At the PBEsol0 level, ordered Ge₀.₅Si₀.₅C in R3m, rhombohedral shows a calculated band gap of 1.8 eV.
According to HSE12, Y3ZnCu2 in P4/mmm has a calculated band gap of 0.0 eV.
According to HISS, C (carbon) in Fd3̄m, cubic (+1.12% [001]/[110] shear strain) has a calculated band gap of 6.1 eV. Experimentally, unstrained C (diamond, Fd-3m) has a band gap of 5.3 eV (298 K).
According to DFT (PBEsol), CaS₃Sn in Pnma, orthorhombic has a calculated band gap of 0.9 eV. Experiment gives CaS3Sn (orthorhombic, Pnma) a band gap of 1.72 eV (film).
According to TM, Ga₂SeSi in I4̄2d, tetragonal (remark: doubtful: the cell isn't fully relaxed) has a calculated band gap of 1.2 eV.
According to HISS, RhPtNiAl3 in P3m1 (-4.5% biaxial strain in the (0001) plane) has a calculated band gap of 0.0 eV.
At the HSE12 level, ScAg2Ga in P4/mmm shows a calculated band gap of 0.0 eV.
According to MS-PBEl, Mo₄Nb₂Ru in R3m, rhombohedral has a calculated band gap of 0.0 eV.
At the r²SCAN+D3(BJ) level, Fr2AgInCl6 in Fm-3m shows a calculated band gap of 1.6 eV.
According to DFT (r2SCAN), GePdY₂ in Amm2, orthorhombic has a calculated band gap of 0.0 eV.
At the hybrid DFT (HSE06) level, ordered Mg₀.₂₅Hg₀.₇₅Te in P3m1, trigonal shows a calculated band gap of 0.5 eV.
According to SOGGA, TiV in Imma has a calculated band gap of 0.0 eV.
At the DFT (r2SCAN) level, NbS (niobium monosulfide) in I4₁md, tetragonal shows a calculated band gap of 0.0 eV.
According to HLE17, ordered AlP₀.₇₅As₀.₂₅ in P3m1, trigonal has a calculated band gap of 2.7 eV.
According to hybrid DFT (HSE06), C₂PSeTi₄ in P6̄m2, hexagonal has a calculated band gap of 0.0 eV.
According to DFT (r2SCAN), BaCuSrZn in R3m, rhombohedral has a calculated band gap of 0.0 eV.